* MgCdSSe [Pm], (010) surface, 10.4 Å film: DFT-LDA ionization energy 6.13 eV
* InO3Si [P-31m], (11-20) face, 9.5 Å thick: HISS ionization energy 8.43 eV
* ordered WSSe0.5Te0.5 [Cm], sheet, 2 monolayers: r2SCAN meta-GGA (remark: doubtful) ionization energy 5.95 eV
* Cl4SrZn [I4_1/a], (001) face, 14.3 Å thick: SG4 ionization energy 7.45 eV